Calculated properties

## RbCrSe₂ (space group C2/c, No. 15)
SevenNet-0 (machine-learned potential) results
ΘD (elastic): 108.4 K

## B2 TiRu
r2SCAN results
remark: doubtful
ΘD (elastic): 507.6 K

## CdAt₂ (space group I-42d, No. 122)
r2SCAN results
ΘD (elastic): 77.11 K

## ordered Ba₀.₂₅Ca₀.₇₅O (space group Cmmm, No. 65)
HSE06 results
ΘD (elastic): 496.6 K